{"compound": "(101) surface of α-cristobalite SiO2 with 4.9 Q³ silanols/nm²", "system": "band of the torsion of OH bonded to Hf (one mode per cell) at the reacting site after the step Hf-O-H* + Hf(NMe2)4 → Hf-O-Hf(NMe2)3* + HNMe2 (earlier: HfCl4 binds at O-H and loses Cl as HCl, then H2O replaces the grafted group's Cl with OH, releasing HCl (three times)), 1.6 nm² cell", "method": "r2SCAN+rVV10", "remark": "the product may have lower forms; less sure, as it couples to atoms that were held", "share of the named motion in the band [%]": 71}
{"compound": "step Rh(C8H12)* + O* → Rh* + cyclo-CH(O)CH2CH2CHCHCH2CH2CH* on Rh(100)", "system": "cod: 1,5-cyclooctadiene", "method": "optB88-vdW//rev-vdW-DF2", "remark": "the same calculation in rev-vdW-DF2 missed its lab check; the saddle is only one stage's, and another may be higher; DFT didn't follow the whole path", "activation barrier from the separately adsorbed reactants [eV]": 1.98}
{"compound": "CuCl(110)", "system": "reaction Cu* + Cl* + 2 PEt3(g) → Cu vacancy + CuCl(PEt3)2(g) at a top Cu atom (originally bonded to 3 Cl), 1.60 nm² cell", "method": "HSE06-D3(BJ)//r2SCAN+rVV10", "remark": "not checked against measurements; the whole slab distorted, so it may not be the real surface", "overall reaction energy per atom removed [eV]": -0.44}
{"compound": "rutile SnO2", "space_group": "P42/mnm", "system": "In on Sn's site next to In on Sn's site, charge -1, spin 1/2, about Cs symmetry, nucleus: In with 6 O at 2.06 to 2.21 Å, part of the defect, 2.21 Å from the atom with the most spin", "method": "DD-PBE0 on HSE06 geometries", "remark": "the isotropic part lacks core polarization", "isotropic ¹¹⁵In hyperfine coupling a [MHz]": -56.1, "axial ¹¹⁵In hyperfine coupling b (A∥ = a + 2b) [MHz]": -1.41}
{"compound": "the reaction Ru(C2H5)Cp(CO)2* → RuCp(CO)2* + C2H5* on Ru(0001) precovered with 5.0 O per nm²", "system": "1.59 nm² cell", "method": "harmonic transition-state theory on rev-vdW-DF2", "remark": "this method missed its lab check on clean surfaces' barriers; the barrier may be too high, as the path starts above the reactants' lowest state; may be too fast, as any rise to the separated fragments isn't counted", "log10 of the forward rate constant in s⁻¹ (200 °C)": 5.7, "log10 of the forward rate constant in s⁻¹ (300 °C)": 6.9, "log10 of the forward rate constant in s⁻¹ (400 °C)": 7.8}
{"compound": "a-In-Ga-O (cation ratio In:Ga = 3:1)", "system": "O atom (bonded to 3 In and 1 Ga; to 2 In and 2 Ga without the defect; 3.52 Å from the defect) at an O vacancy (charge +2; the missing O was bonded to 2 In and 2 Ga; nearest metals Ga at 2.3 Å, In at 2.3 Å, Ga at 2.4 Å, In at 2.6 Å and Ga at 3.4 Å)", "method": "r2SCAN meta-GGA", "remark": "not checked against measurements; a learned potential made the glass; includes a lasting rearrangement of the glass; without the cell's charged background, about 0.2 eV higher per unit of positive charge; with the core hole its sign may differ", "initial-state O 1s binding-energy shift (relative to its element's mean in the defect-free film) [eV]": 0.24, "initial-state O 1s binding-energy shift (relative to the same atom without the defect) [eV]": -0.01}
{"compound": "Al/Ir(100) (single adatom)", "method": "transition-state theory on r2SCAN+rVV10", "remark": "this method missed its lab check on barriers", "rate per path of hopping in the easiest direction (25 °C) [s⁻¹]": 9e-08, "rate per path of hopping in the easiest direction (100 °C) [s⁻¹]": 0.00093, "rate per path of hopping in the easiest direction (250 °C) [s⁻¹]": 35, "rate per path of hopping in the easiest direction (400 °C) [s⁻¹]": 12000}
{"compound": "F-doped Zn2SnO4 (P4122) with 1.56% of the O sites substituted (7.7×10²⁰ cm⁻³)", "system": "periodic array of neutral dopants, site beside 3 Zn and 1 Sn, at the undoped r2SCAN lattice, site symmetry 1, no spin-orbit coupling", "method": "LAK on r2SCAN geometries", "remark": "not checked against measurements; another form is close in energy, and other methods may prefer it", "band velocity relative to the undoped band's (corrected for the array's band folding, at the Fermi surface)": 0.99, "spectral weight kept by the unfolded band (at the Fermi surface) [%]": 98, "share of the band on F (at the Fermi surface) [%]": 0.7, "share of the band on the replaced atom before doping (at the Fermi surface) [%]": 0.8}
{"compound": "Mo", "space_group": "Im-3m", "system": "interstitial-substitutional C-S pair (S on the Mo site), 108-site supercell, 1.77 Å apart, sharing no host neighbours, C beside 5 Mo", "method": "PBEsol on rescaled r2SCAN geometries", "remark": "not checked against measurements; the interaction reaches far, so further shells and periodic images may matter", "binding energy (positive if they attract) [eV]": 0.971}
{"compound": "amorphous In-Ga-Zn oxide (In:Ga:Zn = 1:3:6)", "system": "O atom (bonded to 2 Ga and 1 Zn; 3.27 Å from the defect) at interstitial H (charge +1; as a hydroxyl; nearest metals Zn at 2.4 Å, Zn at 2.4 Å, Zn at 2.6 Å, Ga at 2.8 Å and Zn at 2.8 Å)", "method": "r2SCAN meta-GGA", "remark": "such values missed their lab check; a learned potential made the glass; includes a lasting rearrangement of the glass", "quadrupole coupling C_Q of ¹⁷O [MHz]": 4.80, "field-gradient asymmetry η": 0.63}
{"compound": "pristine tantalum (110) substrate", "system": "C atom (bonded to H and 2 C, and to Ta of the surface; one of 2 alike) of intact adsorbed HfCp(NMe2)3, coverage 0.81 per nm²", "method": "r2SCAN ΔSCF on r2SCAN+rVV10 geometries", "remark": "not checked against measurements; partly dissociated, with a bond stretched by over 18%", "core-level C 1s binding-energy shift (relative to C bonded to H, 2 C and Hf in gaseous HfCp(NMe2)3, after adding the adsorbate-free surface's work function) [eV]": -0.40, "initial-state part of the C 1s shift (relative to C bonded to H, 2 C and Hf in gaseous HfCp(NMe2)3, after adding the adsorbate-free surface's work function) [eV]": 2.29, "final-state (screening) part of the C 1s shift (relative to C bonded to H, 2 C and Hf in gaseous HfCp(NMe2)3, after adding the adsorbate-free surface's work function) [eV]": -2.69}
{"compound": "YAl3N4", "space_group": "Cm", "system": "substitutional vanadium impurity at the Al site, an ordered alloy, on the 2a site with 4 N neighbours at a mean 1.95 Å", "method": "DD-RSH-CAM", "remark": "less sure for a partly filled d or f shell; this method missed its lab check", "transition level above valence band (+2/+1) [eV]": 1.28, "transition level below conduction band (+2/+1) [eV]": 2.98, "transition level above valence band (+1/0) [eV]": 1.88, "transition level below conduction band (+1/0) [eV]": 2.38, "transition level above valence band (0/-1) [eV]": 3.96, "transition level below conduction band (0/-1) [eV]": 0.30}